Computed values

According to r2SCAN with HSE06 band edges, HfSi/Si(001), with segregated Se (remark: this method failed its lab check) has an electron barrier height of 0.40 eV and a hole barrier height of 0.72 eV.

At the r2SCAN+rVV10 with HSE06 band edges level, a film of Mo(110) on β-YF3-structured YF3(010) shows an electron barrier height of 3.46 eV.

According to r2SCAN+rVV10 with HSE06 band edges, RbH(100) (Fm-3m) grown on BN(110) (F-43m) has a hole barrier from RbH into BN of 1.20 eV and an electron barrier from BN into RbH of -0.69 eV.

At the r2SCAN+rVV10 level, a CoSi2(111) (Fm-3m)/Ta2O5(110) (C2/c) junction (remark: this method failed a lab check: work of separation) shows a W_sep of 1.26 J/m2.

At the r2SCAN with HSE06 band edges level, Tm/InAlAs2(001) (remark: this method failed a lab check: a barrier's change between two contacts on one III–V crystal; this method failed a lab check: a barrier's change between two nitrides or other such compounds on Si or Ge; 4f levels left out) shows an electron barrier height of 0.54 eV and a hole barrier height of 0.82 eV.

At the r2SCAN+rVV10 with HSE06 band edges level, F-43m InP(110) on P-4m2 InGaP2(100) [zincblende (110)], fit 3 (remark: this method missed its lab check) shows a hole barrier from InP into InGaP2 of -0.04 eV and an electron barrier from InGaP2 into InP of -0.44 eV.

According to r2SCAN+rVV10, a CaAg(001) (Cmcm)/GaSe(0001) (P-6m2) junction has a minimum interfacial distance of 2.83 Å and an interfacial dipole of -0.64 eV.

According to r2SCAN+rVV10, a Cu3Sn(100) (Pmmn)/AgInSe2(101) (I-42d) junction has a minimum interfacial distance of 2.47 Å and an interfacial dipole of -0.07 eV.

At the r2SCAN+rVV10 level, a film of NiAl(110) on SrO-terminated cubic perovskite-structured SrTiO3(001) (remark: this method failed a lab check: a work of adhesion's change between two substrates) shows a W_sep of 1.00 J/m2, an interfacial work of adhesion (bounded above by 2γ of the metal) of 1.00 J/m2 and a contact angle (CA) of 120 deg.

According to HSE06+SOC, Al0.4375Ga0.5625As/AlAs0.8125P0.1875 on GaAs(001) has an electron barrier from Al0.4375Ga0.5625As into AlAs0.8125P0.1875 of -0.356 eV, a hole barrier from Al0.4375Ga0.5625As into AlAs0.8125P0.1875 of 0.400 eV, a calculated energy gap of Al0.4375Ga0.5625As of 1.916 eV and a calculated energy gap of AlAs0.8125P0.1875 of 1.959 eV.

According to r2SCAN, Pt7Cu/Ge(110) has an interfacial energy of -1.39 J/m2.

At the r2SCAN+rVV10 level, Im-3m Mo(100) on Fd-3m Lu2Ti2O7(100) shows a minimum interfacial distance of 2.07 Å and an interfacial dipole of 0.53 eV.

At the a dielectric-dependent hybrid+SOC level, Ba0.5Sr0.5Hf0.5Ti0.5O3/La0.5Y0.5ScO3 on GdScO3(001) (remark: this method failed a lab check: barrier for electrons) shows an electron barrier from Ba0.5Sr0.5Hf0.5Ti0.5O3 into La0.5Y0.5ScO3 of 2.067 eV.

According to r2SCAN+rVV10 with HSE06 band edges, Cr2AlC(0001) (P6_3/mmc)/ScAlN2(100) (Pmc2_1) [wurtzite (11-20)] (remark: this method failed a lab check: a barrier's change between two metals on one substrate) has an electron barrier height of 1.11 eV and a hole barrier height of 3.10 eV.

According to r2SCAN+rVV10, a film of Sn(100) on orthorhombic perovskite-structured LaGaO3(100) has an interfacial separation of 2.07 Å.

At the r2SCAN level, Y5Si3 on Si(001), with segregated Mo shows an interfacial energy of 0.46 J/m2.

At the r2SCAN level, Ti2Cu3/Si(001) shows an interfacial energy of -0.29 J/m2.

At the r2SCAN+rVV10 with HSE06 band edges level, 1L-WSeS/1L-Mo0.75W0.25Se2 (remark: this method failed a lab check: barrier for holes) shows a hole barrier from Mo0.75W0.25Se2 into WSeS of 0.357 eV.

According to r2SCAN+rVV10 with HSE06 band edges, TiSi2(111) (Fddd)/AlGaAs2(100) (P-4m2) [zincblende (110)] (remark: this method failed a lab check: a barrier's change between two metals on one substrate) has an electron barrier height of 0.61 eV and a hole barrier height of 1.14 eV.

According to r2SCAN+rVV10 with HSE06 band edges, WC(10-10) (P-6m2)/InGaAs2(112) (P-4m2) [zincblende (110)] (remark: this method failed a lab check: a barrier's change between two metals on one substrate) has an electron barrier height of -0.21 eV and a hole barrier height of 0.77 eV.

According to r2SCAN+rVV10, a PtTe(0001) (R-3m)/TiO(001) (C2/m) junction has a W_sep of 1.47 J/m2, a minimum interfacial distance of 2.73 Å and a contact potential difference Φ(PtTe) − Φ(TiO) of 1.80 eV.

According to r2SCAN+rVV10, an Y4C5(110) (Pbam)/SrGeO3(10-1) (C2/c) junction has a minimum interfacial distance of 2.25 Å and an interfacial dipole of 0.46 eV.

According to r2SCAN+rVV10, TiN(001) on BeAl2O4(100) (olivine structure) has an interfacial separation of 2.06 Å.

According to r2SCAN+rVV10, a CdGeAs2(101) (I-42d)/SnF3(100) (Fm-3m) junction has a W_sep of 0.34 J/m2, a minimum interfacial distance of 2.44 Å and an interfacial dipole of -0.59 eV.

At the r2SCAN level, amorphous SiO2/largely crystalline HfO2 with an oxide layer of 50% Ca and 50% Sm (remark: a learned potential made the glass) shows a shift in threshold voltage of -0.645 V, a thickness increase of 2.426 Å and an energy relative to the crystalline oxide, normalised per cation of -0.474 eV.

According to r2SCAN+rVV10 with HSE06 band edges, InGaSb2(100) (P-4m2) [zincblende (110)] grown on HfSiO4(101) (I4_1/amd) has a hole barrier from InGaSb2 into HfSiO4 of 3.59 eV and an electron barrier from HfSiO4 into InGaSb2 of -3.59 eV.

At the r2SCAN level, Zr3Cu4Si2/GaAs(110) shows an interfacial energy of 0.33 J/m2.

According to r2SCAN, ErSi on Si(110), with segregated Pt has an interfacial energy of 0.41 J/m2.

At the r2SCAN with hybrid band edges level, amorphous Ga0.9Ta0.1O1.6 on 4H-SiC (remark: a learned potential made the glass) shows a valence-edge offset (barrier for holes from 4H-SiC into Ga0.9Ta0.1O1.6) of 2.641 eV.

According to r2SCAN+rVV10 with HSE06 band edges, Fe(110) (Im-3m)/Si3N4(10-10) (P31c) (remark: this method failed a lab check: a barrier's change between two metals on one substrate) has an electron barrier height of 3.75 eV and a hole barrier height of 2.40 eV.

According to r2SCAN+rVV10, a Cr2AlC(0001) (P6_3/mmc)/Bi2Al4O9(010) (Pbam) junction has a minimum interfacial distance of 1.79 Å and an interfacial dipole of 0.74 eV.

According to r2SCAN, NbPtSi/GaP(001) has an interfacial energy of 1.00 J/m2.